Simulation summary

Within rev-vdW-DF2, adsorbed MoCl$_4$ on Mo(321) with preadsorbed O at 10.8 atoms/nm² (surface cell area 1.11 nm²) (remark: the layer rearranges into a higher form than its reference, and a lower one may exist; it may split as it lands) is found to have a d$_{min}$(Mo_ads-Mo_surf) of 2.49 angstrom, a minimum adsorbate–surface Cl–Mo distance of 2.47 angstrom and a longest intra-adsorbate Mo-Cl bond length of 2.56 angstrom.